Computed values

A freestanding 1.1 nm thick membrane with (111) surface orientation, made of TiN in No. 225 (9 atomic layers, symmetric Ti termination) was studied in PBEsol on rescaled r2SCAN geometries, where its maximum atomic magnetic moment equals 0.40 Bohr magnetons, its min. on-site moment μ_min (negative if antiparallel to μ_max) equals -0.06 Bohr magnetons and its summed site magnetic moments Σm_i per 9-atom cell equals 0.72 Bohr magnetons.
(100) cleavage of Si in No. 227 (interlayer spacing 1.36 Å at the cleavage plane) was studied in DFT (r2SCAN), where its max. atomic magnetic moment (rigid cleavage, fully separated) equals 0.08 Bohr magnetons.
Within RPBE on rescaled r2SCAN geometries, a free-standing 0.95 nm diameter [2-1-10] nanowire of MoP in P-6m2 (16 atoms per repeat, as Mo8P8) is found to have a maximum atomic magnetic moment of 0.74 Bohr magnetons, a min. on-site moment μ_min (negative if antiparallel to μ_max) of -0.04 Bohr magnetons and a summed site magnetic moments Σm_i per 16-atom cell of 1.10 Bohr magnetons.
A free-standing 0.86 nm diameter [10-10] nanowire of Ru in P63/mmc (20 atoms per repeat) was studied in PBEsol on rescaled r2SCAN geometries (remark: functionals differ widely on its moments), where its maximum atomic magnetic moment equals 0.35 Bohr magnetons, its min. on-site moment μ_min (negative if antiparallel to μ_max) equals 0.02 Bohr magnetons and its summed site magnetic moments Σm_i per 20-atom cell equals 2.60 Bohr magnetons.
Within DFT (r2SCAN), a freestanding nanowire (growth direction [100], diameter 0.86 nm) of NiSi2 in No. 225 (24 atoms per unit cell, composition Ni8Si16) (remark: magnetic here, unlike the bulk, perhaps spuriously; another spin state competes) is found to have a maximum atomic magnetic moment of 0.03 Bohr magnetons, a min. on-site moment μ_min (negative if antiparallel to μ_max) of 0.00 Bohr magnetons and a summed site magnetic moments Σm_i per 24-atom cell of 0.22 Bohr magnetons.
A freestanding nanowire (growth direction [100], diameter 0.65 nm) of CoSi in No. 198 (14 atoms per unit cell, composition Co7Si7) was studied in DFT (r2SCAN) (remark: partly reconstructed from the ideal cut; magnetic here, unlike the bulk, perhaps spuriously), where its maximum atomic magnetic moment equals 1.58 Bohr magnetons, its min. on-site moment μ_min (negative if antiparallel to μ_max) equals -0.05 Bohr magnetons and its summed site magnetic moments Σm_i per 14-atom cell equals 6.41 Bohr magnetons.
Within DFT (r2SCAN), a freestanding nanowire (growth direction [110], diameter 0.49 nm) of AlIr in No. 221 (6 atoms per unit cell, composition Al3Ir3) (remark: magnetic here, unlike the bulk, perhaps spuriously; functionals differ widely on its moments; its moments gain little, and may vanish with more k-points) is found to have a maximum atomic magnetic moment of 0.10 Bohr magnetons, a min. on-site moment μ_min (negative if antiparallel to μ_max) of -0.02 Bohr magnetons and a summed site magnetic moments Σm_i per 6-atom cell of 0.12 Bohr magnetons.
Within PBEsol on rescaled r2SCAN geometries, a freestanding 0.49 nm thick membrane with (110) surface orientation, made of ZrN in No. 225 (3 monolayers) is found to have a maximum atomic magnetic moment of 0.16 Bohr magnetons, a min. on-site moment μ_min (negative if antiparallel to μ_max) of -0.02 Bohr magnetons and a summed site magnetic moments Σm_i per 6-atom cell of 0.28 Bohr magnetons.
Within PBEsol on rescaled r2SCAN geometries, a freestanding nanowire (growth direction [110], diameter 0.55 nm) of RuSi in No. 221 (8 atoms per unit cell, composition Ru4Si4) is found to have a maximum atomic magnetic moment of 0.52 Bohr magnetons, a min. on-site moment μ_min (negative if antiparallel to μ_max) of -0.01 Bohr magnetons and a summed site magnetic moments Σm_i per 8-atom cell of 1.34 Bohr magnetons.
A freestanding 0.2 nm thick membrane with (110) surface orientation, made of AlCo in No. 221 (1 monolayer) was studied in DFT-PBEsol, where its maximum atomic magnetic moment equals 1.17 Bohr magnetons, its min. on-site moment μ_min (negative if antiparallel to μ_max) equals -0.04 Bohr magnetons and its summed site magnetic moments Σm_i per 2-atom cell equals 1.13 Bohr magnetons.
A freestanding nanowire (growth direction [111], diameter 0.56 nm) of Co in No. 225 (14 atoms in one repeat length) was studied in DFT-PBEsol (remark: a lower magnetic state may have been missed), where its maximum atomic magnetic moment equals 1.88 Bohr magnetons, its min. on-site moment μ_min (negative if antiparallel to μ_max) equals 1.62 Bohr magnetons and its summed site magnetic moments Σm_i per 14-atom cell equals 24.70 Bohr magnetons.
A freestanding nanowire (growth direction [100], diameter 0.64 nm) of Rh in No. 225 (9 atoms in one repeat length) was studied in DFT (r2SCAN) (remark: magnetic here, unlike the bulk, perhaps spuriously; functionals differ widely on its moments), where its maximum atomic magnetic moment equals 1.20 Bohr magnetons, its min. on-site moment μ_min (negative if antiparallel to μ_max) equals 0.96 Bohr magnetons and its summed site magnetic moments Σm_i per 9-atom cell equals 9.66 Bohr magnetons.
A freestanding 0.23 nm thick membrane with (111) surface orientation, made of AlTi in No. 123 (1 ML film, 4-atom cell indexing) was studied in PBEsol on rescaled r2SCAN geometries, where its maximum atomic magnetic moment equals 1.30 Bohr magnetons, its min. on-site moment μ_min (negative if antiparallel to μ_max) equals 0.02 Bohr magnetons and its summed site magnetic moments Σm_i per 2-atom cell equals 1.32 Bohr magnetons.
A freestanding 1.81 nm thick membrane with (111) surface orientation, made of Ta in No. 229 (19 monolayers) was studied in RPBE on rescaled r2SCAN geometries (remark: functionals differ widely on its moments), where its maximum atomic magnetic moment equals 0.00 Bohr magnetons.
A freestanding 1.24 nm thick membrane with (111) surface orientation, made of Cu in No. 225 (6 layers of atoms, upper face decorated with ordered oxygen adatoms at an areal density of 9 nm⁻²) was studied in PBEsol on rescaled r2SCAN geometries (remark: functionals differ widely on its moments), where its maximum atomic magnetic moment equals 0.00 Bohr magnetons.
Within RPBE on rescaled r2SCAN geometries, a free-standing 1.77 nm thick (10-10) film of WC in P-6m2 (14 atomic layers, unlike faces with the top one C-terminated) (remark: functionals differ widely on its moments) is found to have a maximum atomic magnetic moment of 0.06 Bohr magnetons, a min. on-site moment μ_min (negative if antiparallel to μ_max) of 0.00 Bohr magnetons and a summed site magnetic moments Σm_i per 14-atom cell of 0.07 Bohr magnetons.
Within DFT (r2SCAN), a free-standing 1.13 nm thick (112) film of NbAs in I41md (10 atomic layers, unlike faces with the top one Nb-terminated) (remark: magnetic here, unlike the bulk, perhaps spuriously; functionals differ widely on its moments) is found to have a maximum atomic magnetic moment of 0.90 Bohr magnetons, a min. on-site moment μ_min (negative if antiparallel to μ_max) of -0.03 Bohr magnetons and a summed site magnetic moments Σm_i per 20-atom cell of 3.16 Bohr magnetons.
A freestanding nanowire (growth direction [100], diameter 1.06 nm) of Nb in No. 229 (16 atoms in one repeat length) was studied in DFT (r2SCAN) (remark: magnetic here, unlike the bulk, perhaps spuriously; another spin state competes), where its maximum atomic magnetic moment equals 0.09 Bohr magnetons, its min. on-site moment μ_min (negative if antiparallel to μ_max) equals -0.04 Bohr magnetons and its summed site magnetic moments Σm_i per 16-atom cell equals 0.56 Bohr magnetons.
Within RPBE on rescaled PBEsol geometries, a free-standing 0.44 nm diameter [111] nanowire of Pt in Fm-3m (7 atoms per repeat) is found to have a maximum atomic magnetic moment of 0.80 Bohr magnetons, a min. on-site moment μ_min (negative if antiparallel to μ_max) of 0.22 Bohr magnetons and a summed site magnetic moments Σm_i per 7-atom cell of 5.02 Bohr magnetons.
A freestanding nanowire (growth direction [001], diameter 0.44 nm) of MoSi2 in No. 139 (9 atoms per unit cell, composition Mo3Si6) was studied in PBEsol on rescaled r2SCAN geometries (remark: partly reconstructed from the ideal cut), where its maximum atomic magnetic moment equals 0.32 Bohr magnetons, its min. on-site moment μ_min (negative if antiparallel to μ_max) equals -0.01 Bohr magnetons and its summed site magnetic moments Σm_i per 9-atom cell equals 0.60 Bohr magnetons.
A freestanding nanowire (growth direction [10-10], diameter 1.23 nm) of TaN in No. 187 (56 atoms per unit cell, composition Ta28N28) was studied in DFT (r2SCAN) (remark: magnetic here, unlike the bulk, perhaps spuriously; another spin state competes), where its maximum atomic magnetic moment equals 0.31 Bohr magnetons, its min. on-site moment μ_min (negative if antiparallel to μ_max) equals -0.20 Bohr magnetons and its summed site magnetic moments Σm_i per 56-atom cell equals 1.87 Bohr magnetons.
Cleavage on the (211) plane of RuAl in Pm-3m (cut between atomic planes 1.22 Å apart, with Ru and Al outermost on both sides) was studied in DFT (r2SCAN) (remark: r2SCAN probably overstates the clean faces' magnetism), where its max. atomic magnetic moment (rigid opening displacement δ = 3.6 Å) equals 0.45 Bohr magnetons and its max. atomic magnetic moment (rigid cleavage, fully separated) equals 0.48 Bohr magnetons.
A freestanding nanowire (growth direction [010], diameter 0.81 nm) of TiSi2 in No. 70 (crystal axes a, b, c in increasing length, each repeating unit containing 30 atoms as Ti10Si20) was studied in DFT (r2SCAN) (remark: partly reconstructed from the ideal cut; magnetic here, unlike the bulk, perhaps spuriously; functionals differ widely on its moments), where its maximum atomic magnetic moment equals 0.66 Bohr magnetons, its min. on-site moment μ_min (negative if antiparallel to μ_max) equals -0.06 Bohr magnetons and its summed site magnetic moments Σm_i per 30-atom cell equals 1.60 Bohr magnetons.
A freestanding nanowire (growth direction [111], diameter 0.86 nm) of Mo in No. 229 (10 atoms in one repeat length) was studied in PBEsol on rescaled r2SCAN geometries (remark: functionals differ widely on its moments), where its maximum atomic magnetic moment equals 0.00 Bohr magnetons.
Within DFT (r2SCAN), (01-12) cleavage of SiC in No. 186 (4H phase, two C-terminated surfaces formed by splitting a single atomic layer between them) (remark: may depend on the slab's thickness; this cut was chosen for its relaxed work, and a flat one may break fewer bonds) is found to have a max. atomic magnetic moment (rigid cleavage, fully separated) of 0.52 Bohr magnetons.
A freestanding nanowire (growth direction [001], diameter 0.82 nm) of TiSi in No. 62 (18 atoms per unit cell, composition Ti9Si9) was studied in PBEsol on rescaled r2SCAN geometries, where its maximum atomic magnetic moment equals 0.39 Bohr magnetons, its min. on-site moment μ_min (negative if antiparallel to μ_max) equals -0.06 Bohr magnetons and its summed site magnetic moments Σm_i per 18-atom cell equals 0.37 Bohr magnetons.
Within PBEsol on rescaled r2SCAN geometries, a freestanding nanowire (growth direction [110], diameter 1.24 nm) of Ir in No. 225 (23 atoms in one repeat length) (remark: functionals differ widely on its moments; its moments gain little, and may vanish with more k-points) is found to have a maximum atomic magnetic moment of 0.00 Bohr magnetons.
Within RPBE on rescaled r2SCAN geometries, a freestanding nanowire (growth direction [2-1-10], diameter 1.23 nm) of Os in No. 194 (23 atoms in one repeat length) (remark: functionals differ widely on its moments; its moments gain little, and may vanish with more k-points) is found to have a maximum atomic magnetic moment of 0.00 Bohr magnetons.
Within RPBE on rescaled r2SCAN geometries, a freestanding nanowire (growth direction [001], diameter 0.44 nm) of WSi2 in No. 139 (9 atoms per unit cell, composition W3Si6) (remark: partly reconstructed from the ideal cut) is found to have a maximum atomic magnetic moment of 0.49 Bohr magnetons, a min. on-site moment μ_min (negative if antiparallel to μ_max) of -0.01 Bohr magnetons and a summed site magnetic moments Σm_i per 9-atom cell of 0.84 Bohr magnetons.
Within PBEsol on rescaled r2SCAN geometries, a freestanding 0.43 nm thick membrane with (100) surface orientation, made of AlMo3 in No. 223 (3-layer slab, Al/Mo-terminated on both sides) (remark: functionals differ widely on its moments) is found to have a maximum atomic magnetic moment of 0.00 Bohr magnetons.
Within RPBE on rescaled r2SCAN geometries, a freestanding nanowire (growth direction [100], diameter 0.57 nm) of Mo2N in No. 141 (9 atoms per unit cell, composition Mo6N3) (remark: partly reconstructed from the ideal cut) is found to have a maximum atomic magnetic moment of 0.23 Bohr magnetons, a min. on-site moment μ_min (negative if antiparallel to μ_max) of -0.06 Bohr magnetons and a summed site magnetic moments Σm_i per 9-atom cell of 0.59 Bohr magnetons.